formula  symmetry  method  remark  result
cesium nitrite (CsNO<sub>2</sub>)  #152  r2SCAN  signs depend on the cell's orientation  second-harmonic coefficient (d11) 0.21 pm/V
YAB (YAB)  -  r2SCAN  signs depend on the cell's orientation  second-harmonic coefficient (d11) -1.85 pm/V
W2MoSe6  P-6m2  r2SCAN  signs depend on the cell's orientation  second-harmonic coefficient (d22) -13.5 pm/V
BaSrSeS  R3m  r2SCAN  signs depend on the cell's orientation  second-harmonic coefficient (d33) 0.99 pm/V; second-harmonic coefficient (d22) 0.40 pm/V; second-harmonic coefficient (d31) -0.21 pm/V
ordered Cd<sub>0.875</sub>Zn<sub>0.125</sub>Te  #216  r2SCAN  signs depend on the cell's orientation  second-harmonic coefficient (d14) -67.0 pm/V
germanium difluoride (GeF<sub>2</sub>)  #19  r2SCAN  signs depend on the cell's orientation  second-harmonic coefficient (d14) -0.24 pm/V
ordered Mg<sub>0.5</sub>Cd<sub>0.5</sub>Te<sub>0.5</sub>Se<sub>0.5</sub>  #9  r2SCAN  signs depend on the cell's orientation  second-harmonic coefficient (d32) -19.9 pm/V; second-harmonic coefficient (d31) 19.5 pm/V; second-harmonic coefficient (d11) 3.29 pm/V; second-harmonic coefficient (d13) -1.55 pm/V; second-harmonic coefficient (d12) -1.11 pm/V; second-harmonic coefficient (d33) -0.27 pm/V
ordered CdTe<sub>0.875</sub>Se<sub>0.125</sub>  #216  r2SCAN  signs depend on the cell's orientation  second-harmonic coefficient (d14) -65.4 pm/V
wurtzite ZnSe  P63mc  r2SCAN  signs depend on the cell's orientation  second-harmonic coefficient (d33) 24.8 pm/V; second-harmonic coefficient (d31) -9.86 pm/V
AsTeSe<sub>2</sub>  #1  r2SCAN  signs depend on the cell's orientation  second-harmonic coefficient (d11) 48.8 pm/V; second-harmonic coefficient (d12) 44.3 pm/V; second-harmonic coefficient (d23) -34.9 pm/V; second-harmonic coefficient (d14) 13.6 pm/V; second-harmonic coefficient (d33) -12.7 pm/V; second-harmonic coefficient (d31) -10.5 pm/V
Ag<sub>2</sub>AlBSe<sub>4</sub>  #82  r2SCAN  signs depend on the cell's orientation  second-harmonic coefficient (d14) 15.3 pm/V; second-harmonic coefficient (d31) -6.68 pm/V
ordered AgGaTe<sub>0.5</sub>S<sub>1.5</sub>  #5  r2SCAN  signs depend on the cell's orientation  second-harmonic coefficient (d23) 31.6 pm/V; second-harmonic coefficient (d14) 25.0 pm/V; second-harmonic coefficient (d22) 20.2 pm/V; second-harmonic coefficient (d16) -4.12 pm/V